First-principles data

AlN in P6<sub>3</sub>mc, ordered alloy with scandium at a site fraction x = 1/4 on the aluminum sublattice, B4 parent lattice, cell formula Al<sub>3</sub>ScN<sub>4</sub>, cell symmetry P3m1, total charge 0, complete (0001) planes of Sc, [0001] tensile test under uniaxial stress conditions; r²SCAN; true stress in tension at 15% strain 35.2 GPa; true stress in tension at 16.5% strain 35.5 GPa; true stress in tension at 17.5% strain 35.5 GPa; true stress in tension at 18.8% strain 34.3 GPa; true stress in tension at 20% strain 30.9 GPa
InP in F-43m, pulled along [111] under a steady isostatic pressure of 8 GPa, otherwise free to deform, stress and strain zeroed after pressurization; RPBE; true stress in tension at 15% strain 15.8 GPa; true stress in tension at 17.5% strain 17.5 GPa; true stress in tension at 20% strain 18.6 GPa; true stress in tension at 22.5% strain 19.0 GPa; true stress in tension at 25% strain 19.0 GPa; true stress in tension at 27.5% strain 18.6 GPa
C in Fd-3m, pulled along [100] under a steady isostatic pressure of 8 GPa, otherwise free to deform, stress and strain zeroed after pressurization; PBEsol; true stress in tension at 15% strain 139.0 GPa; true stress in tension at 17.5% strain 156.6 GPa; true stress in tension at 20% strain 172.4 GPa; true stress in tension at 22.5% strain 186.0 GPa; true stress in tension at 25% strain 198.0 GPa; true stress in tension at 27.5% strain 208.3 GPa
LiTaO<sub>3</sub> in R3c, LiNbO<sub>3</sub>-type crystal, 1D strain normal to (0001), transverse cell dimensions held constant; r²SCAN; true stress in tension at 1.2% strain 3.38 GPa; true stress in tension at 3% strain 8.20 GPa; true stress in tension at 6% strain 15.2 GPa; true stress in tension at 9% strain 21.1 GPa
GaN in P6<sub>3</sub>mc, wurtzite phase, under uniaxial tensile stress in the [2-1-10] direction; PBEsol; true stress in tension at 26.2% strain 36.2 GPa; true stress in tension at 26.9% strain 35.8 GPa; true stress in tension at 27.5% strain 35.0 GPa
GaAs in F-43m, under uniaxial tension along [211], all other stress components relaxed; RPBE; true stress in tension at 15% strain 9.86 GPa; true stress in tension at 16.3% strain 9.91 GPa; true stress in tension at 17.5% strain 9.88 GPa; true stress in tension at 18.8% strain 9.56 GPa; true stress in tension at 20% strain 9.00 GPa
SiO2 in P3121, α-quartz structure, in uniaxial strain normal to (11-20), lateral lattice held; PBEsol; true stress in tension at 1.2% strain 0.90 GPa; true stress in tension at 3% strain 2.37 GPa; true stress in tension at 6% strain 5.28 GPa; true stress in tension at 9% strain 9.02 GPa; true stress in tension at 12% strain 13.8 GPa; true stress in tension at 13.5% strain 16.7 GPa
RuAl in Pm-3m, under a constant hydrostatic tension of 2 GPa, in tension along [111], other stresses relaxed, stress and strain counted from the hydrostatic state; PBEsol; true stress in tension at 1% strain 3.12 GPa; true stress in tension at 2.5% strain 7.20 GPa; true stress in tension at 5% strain 12.8 GPa; true stress in tension at 7.5% strain 17.0 GPa; true stress in tension at 10% strain 20.0 GPa; true stress in tension at 12.5% strain 22.0 GPa
Cu in Fm-3m, under uniaxial tension along [100], all other stress components relaxed; r²SCAN (remark: past the first instability in r2SCAN); true stress in tension at 10% strain 10.6 GPa; true stress in tension at 12.5% strain 13.4 GPa; true stress in tension at 15% strain 16.2 GPa; true stress in tension at 17.5% strain 18.8 GPa; true stress in tension at 20% strain 21.0 GPa; true stress in tension at 22.5% strain 23.1 GPa
NiAl in Pm-3m, under a constant hydrostatic pressure of 8 GPa, in tension along [111], other stresses relaxed, stress and strain counted from the hydrostatic state; RPBE (remark: past the first instability in r2SCAN); true stress in tension at 15% strain 23.3 GPa; true stress in tension at 17.5% strain 24.1 GPa; true stress in tension at 20% strain 24.7 GPa; true stress in tension at 22.5% strain 25.0 GPa; true stress in tension at 25% strain 25.2 GPa; true stress in tension at 27.5% strain 25.0 GPa
RuSi in Pm-3m, under uniaxial tension along [110], all other stress components relaxed; RPBE (remark: past the first instability in r2SCAN); true stress in tension at 7.5% strain 15.6 GPa; true stress in tension at 10% strain 19.8 GPa; true stress in tension at 12.5% strain 22.9 GPa; true stress in tension at 15% strain 25.3 GPa; true stress in tension at 17.5% strain 27.0 GPa; true stress in tension at 20% strain 28.1 GPa
Al<sub>2</sub>O<sub>3</sub> in R-3c, corundum lattice, loaded perpendicular to (11-20) at constant lateral cell dimensions; RPBE; true stress in tension at 1.2% strain 5.00 GPa; true stress in tension at 3% strain 11.9 GPa; true stress in tension at 6% strain 21.6 GPa; true stress in tension at 9% strain 28.7 GPa; true stress in tension at 12% strain 32.5 GPa
WSi2 in I4/mmm, C11b structure, in tension along [100], other stresses relaxed; PBEsol; true stress in tension at 1% strain 3.93 GPa; true stress in tension at 2.5% strain 9.37 GPa; true stress in tension at 5% strain 17.5 GPa; true stress in tension at 7.5% strain 24.4 GPa; true stress in tension at 10% strain 30.2 GPa; true stress in tension at 12.5% strain 34.9 GPa
Ru in P6<sub>3</sub>/mmc, pulled along [2-1-10] under a steady isostatic pressure of 8 GPa, otherwise free to deform, stress and strain zeroed after pressurization; r²SCAN; true stress in tension at 13.8% strain 33.2 GPa; true stress in tension at 15% strain 31.3 GPa
Ta in Im-3m, under uniaxial tension along [111], all other stress components relaxed; RPBE (remark: past the first instability in r2SCAN); true stress in tension at 37.5% strain 26.9 GPa; true stress in tension at 40% strain 26.1 GPa
Ir in Fm-3m, in tension along [211], other stresses relaxed; r²SCAN; true stress in tension at 1% strain 5.91 GPa; true stress in tension at 2.5% strain 13.9 GPa; true stress in tension at 5% strain 25.1 GPa
W in Im-3m, under uniaxial tension along [110], all other stress components relaxed; RPBE; true stress in tension at 15% strain 38.3 GPa; true stress in tension at 17.5% strain 42.0 GPa; true stress in tension at 20% strain 44.8 GPa
Si<sub>3</sub>N<sub>4</sub> in P6<sub>3</sub>/m, structure type: β-Si<sub>3</sub>N<sub>4</sub>, uniaxial loading ⊥ (10-10), zero lateral strain; r²SCAN; true stress in tension at 24% strain 15.1 GPa
Rh in Fm-3m, constant hydrostatic P = −2 GPa, tension ∥ [111], other σ<sub>ij</sub> relaxed, σ and ε referenced to the state under P alone; PBEsol (remark: past the first instability in r2SCAN); true stress in tension at 10% strain 33.4 GPa; true stress in tension at 12.5% strain 37.0 GPa; true stress in tension at 15% strain 39.3 GPa; true stress in tension at 17.5% strain 40.7 GPa; true stress in tension at 20% strain 41.3 GPa; true stress in tension at 22.5% strain 41.1 GPa
Ge in Fd-3m, ordered alloy with boron at a site fraction x = 1/16 on the germanium sublattice, neutral Ge<sub>15</sub>B supercell, space group F-43m, uniaxial tension along [111], all other stress components relaxed; RPBE; true stress in tension at 1% strain 1.13 GPa; true stress in tension at 2.5% strain 2.83 GPa; true stress in tension at 5% strain 5.31 GPa; true stress in tension at 7.5% strain 7.58 GPa; true stress in tension at 10% strain 9.23 GPa; true stress in tension at 12.5% strain 10.6 GPa
CoSi<sub>2</sub> in Fm-3m, fluorite structure, [111] tension at a constant hydrostatic pressure of 4 GPa, other stress components relaxed, stress and strain relative to the hydrostatic state; RPBE; true stress in tension at 1% strain 2.24 GPa; true stress in tension at 2.5% strain 5.25 GPa; true stress in tension at 5% strain 9.25 GPa; true stress in tension at 7.5% strain 10.7 GPa; true stress in tension at 8.8% strain 11.0 GPa; true stress in tension at 9.4% strain 11.0 GPa
Au in Fm-3m, under uniaxial tension along [100], all other stress components relaxed; r²SCAN; true stress in tension at 1% strain 0.30 GPa; true stress in tension at 2.5% strain 0.85 GPa; true stress in tension at 5% strain 2.09 GPa; true stress in tension at 7.5% strain 3.53 GPa
Mo in Im-3m, pulled along [100] under a steady isostatic pressure of 8 GPa, otherwise free to deform, stress and strain zeroed after pressurization; r²SCAN; true stress in tension at 15% strain 32.5 GPa
Al in Fm-3m, under uniaxial tension along [221], all other stress components relaxed; RPBE; true stress in tension at 1% strain 0.78 GPa; true stress in tension at 2.5% strain 1.85 GPa; true stress in tension at 5% strain 3.38 GPa; true stress in tension at 7.5% strain 4.47 GPa; true stress in tension at 10% strain 5.06 GPa; true stress in tension at 12.5% strain 5.21 GPa
Ni in Fm-3m, under uniaxial tension along [110], all other stress components relaxed; RPBE; true stress in tension at 1% strain 2.23 GPa; true stress in tension at 2.5% strain 4.99 GPa; true stress in tension at 5% strain 7.94 GPa; true stress in tension at 6.2% strain 8.74 GPa; true stress in tension at 7.5% strain 9.18 GPa; true stress in tension at 8.5% strain 9.27 GPa
InSb in F-43m, in tension along [100], other stresses relaxed; RPBE; true stress in tension at 30% strain 7.85 GPa; true stress in tension at 32.5% strain 7.63 GPa
TiN in Fm-3m, uniaxial strain ⊥ (110), zero transverse strain; RPBE; true stress in tension at 1.2% strain 5.74 GPa; true stress in tension at 3% strain 13.4 GPa; true stress in tension at 6% strain 24.1 GPa
Si in Fd-3m, ordered alloy with As on 1 of 32 Si sites, neutral Si31As cell of symmetry I-43m, in tension along [111], other stresses relaxed; r²SCAN (remark: run without spin, though a magnetic state lies lower at the highest stress); true stress in tension at 15% strain 18.5 GPa; true stress in tension at 17.5% strain 18.9 GPa; true stress in tension at 18.2% strain 18.9 GPa; true stress in tension at 18.8% strain 18.7 GPa; true stress in tension at 19.4% strain 18.7 GPa; true stress in tension at 20% strain 17.8 GPa
BaTiO<sub>3</sub> in P4mm, tetragonal perovskite structure, in tension along [001], other stresses relaxed; r²SCAN (remark: in r2SCAN the structure is unstable, or nearly so, even before it's strained); true stress in tension at 9.4% strain 3.54 GPa; true stress in tension at 10% strain 3.57 GPa; true stress in tension at 10.6% strain 3.62 GPa; true stress in tension at 11.2% strain 3.65 GPa; true stress in tension at 11.9% strain 3.67 GPa
BN in F-43m, under uniaxial tension along [111], all other stress components relaxed; RPBE; true stress in tension at 10% strain 52.0 GPa; true stress in tension at 10.6% strain 51.0 GPa; true stress in tension at 11.2% strain 49.2 GPa; true stress in tension at 12.5% strain 34.8 GPa
PtAl<sub>2</sub> in Fm-3m, fluorite structure, uniaxial tension along [110], all other stress components relaxed; RPBE; true stress in tension at 15% strain 18.5 GPa; true stress in tension at 17.5% strain 20.1 GPa
BAs in F-43m, under uniaxial tension along [100], all other stress components relaxed; r²SCAN; true stress in tension at 15% strain 36.0 GPa; true stress in tension at 17.5% strain 40.5 GPa; true stress in tension at 20% strain 44.5 GPa; true stress in tension at 22.5% strain 47.6 GPa; true stress in tension at 25% strain 49.9 GPa; true stress in tension at 27.5% strain 51.4 GPa